Computed values

Task: estimate the ωB97M-V/SMD//B3LYP-D4 with 12 explicit outer waters and a learned potential's vibrations result for the aqueous conversion of [Ti(NO2)(OH)3(H2O)] (octahedral, singlet, ligand bound by 2 O) to [Ti(NO2)(OH)3(H2O)2] (octahedral, singlet, ligand bound by 1 O) (balanced by liquid water; ligand, in any protonation state: nitrite) (remark: not checked against measurements; unsure by about 10 kJ/mol).
Answer: standard Gibbs energy change at 25 °C 9.0 kJ/mol

Task: estimate the ωB97M-V/SMD//B3LYP-D4 with no outer waters result for the aqueous conversion of [Fe(C2H3O2)(OH)(H2O)4]⁺ (octahedral, sextet, ligand bound by 1 carboxyl O) to [Fe(C2H3O2)(OH)(H2O)3]⁺ (octahedral, sextet, ligand bound by 2 carboxyl O) (balanced by liquid water; ligand, in any protonation state: acetate) (remark: not checked against measurements).
Answer: standard Gibbs energy change at 25 °C -2.4 kJ/mol